Within hybrid DFT (HSE06), AgInTeSe [No. 24] is found to have an energy of mixing ΔE<sub>mix</sub> (reference states: AgInTe<sub>2</sub> and AgInSe<sub>2</sub>, both in space group I-42d) of 12.07 meV atom⁻¹.